{"formula": "amorphous GaZnO_x (Ga/Zn = 2/1)", "case": "O atom (bonded to 1 Ga and 2 Zn; 3.69 Å from the defect) at an O vacancy (charge +2; the missing O was bonded to 3 Ga; nearest metals Ga at 2.7 Å, Ga at 2.7 Å, Ga at 3.3 Å, Zn at 3.3 Å and Ga at 3.3 Å)", "xc": "r2SCAN meta-GGA", "remark": "such values missed their lab check; a learned potential made the glass", "quadrupole coupling C_Q of ¹⁷O [MHz]": 4.92, "field-gradient asymmetry η": 0.83}
{"formula": "MnCl2 (10-14)", "case": "reaction Mn* + 2 Cl* + C2H6(g) → Mn vacancy + MnCl(C2H5)(g) + HCl(g) at a top Mn atom (originally bonded to 5 Cl), A = 1.58 nm² per surface cell", "xc": "rev-vdW-DF2//r2SCAN+rVV10", "remark": "r2SCAN+rVV10 missed its lab check on which materials etch", "overall reaction energy per atom removed [eV]": 4.43}
{"formula": "Cl_O in amorphous In-Ga-Zn-O (In:Ga:Zn = 2:1:1)", "case": "site: O, original bonds: O–Ga 1.83 Å, O–Ga 1.84 Å, O–Zn 2.03 Å", "xc": "HISS", "remark": "a learned potential made the glass; not checked against measurements; one site in one model", "Fermi level, counted upwards from the conduction band minimum, at which the ion takes two electrons and parts into a neutral O vacancy and a distant ion (charge +1) [eV]": -0.02}
{"formula": "O/Ru(0001) at θ = 1/4 ML, hcp hollow sites, (2×2)", "case": "band of the antisymmetric C-H stretch of CH3 bonded to Al (2 modes per cell) at the reacting site after the step AlMe3 → AlMe2* + Me*, A_cell = 1.0 nm²", "xc": "DFT (PBEsol)", "remark": "such values missed their lab check in r2SCAN+rVV10; the product may have lower forms", "harmonic wavenumber (intensity-weighted mean) [cm-1]": 3037}